Computed values

compound & space group & system & method & remark & result \\
\hline
ScTiP & P4/nmm & (100) surface, 13.0 Å film & HSEsol & doubtful: it includes the strain energy of another functional's geometry & surface energy 2.04 J/m2 \\
LaPd$_{4}$Sn$_{2}$ (101) & I4/mcm, #140 & 14.6 Å thick film & r²SCAN+D3(BJ)-ATM & - & near-Fermi-level density of states (DOS, window half-width ≈ 0.2 eV) 0.490 states/eV per atom \\
LaYSb & P4/nmm, #129 & - & HSE & - & near-Fermi-level density of states (DOS, window half-width ≈ 0.4 eV) 0.656 states/eV per atom; polycrystalline shear modulus in the Voigt-Reuss-Hill approximation 38.55 GPa; E$_{VRH}$ 95.42 GPa; single-crystal elastic constant C11 98.45 GPa; single-crystal elastic constant C12 51.47 GPa; single-crystal elastic constant C13 27.25 GPa \\
ScIr$_{3}$B$_{2}$ & P6/mmm, #191 & Mg incorporated on the Sc sublattice (MgSc), x_Mg = 11.1% & HSE & doubtful: the cells may differ in a second way, such as a distortion that only some of them made, so their differences needn't come from the stated change & near-Fermi-level density of states (DOS, window half-width ≈ 0.4 eV) 0.129 states/eV per atom \\
MnCu$_{4}$In (10-10) & P6$_{3}$mc, #186 & 8.4 Å thick film & PBEsol+DMFT & - & highest long-lived on-site d-electron moment in the paramagnetic (PM) phase 3.838 μ_B; largest instantaneous d-shell magnetic moment 3.918 μ_B \\
ordered Ge$_{0.4}$Si$_{0.6}$ & Imma, #74 & Ga incorporated on the Si sublattice (GaSi) (site 1 of 3), x_Ga = 16.7% & r²SCAN & - & computed HOMO-LUMO gap 0.000 eV \\
ordered Cd$_{0.5}$Zn$_{0.5}$Se$_{0.25}$Te$_{0.75}$ & P-4m2, #115 & Mg incorporated on the Cd sublattice (MgCd), 1-in-8 replacement & r²SCAN & - & lattice parameter a 4.384 angstrom; lattice constant c 12.51 angstrom; mean dopant-site bond length (CN = 4) 2.768 angstrom; change in average atomic volume -0.285 % \\
Ca$_{5}$Al$_{4}$ & C2/m, #12 & neutral Al vacancy (VAl) (next to 2 Al), 36 atoms per supercell & r²SCAN & - & near-Fermi-level density of states (DOS, window half-width ≈ 0.4 eV) 0.631 states/eV per atom \\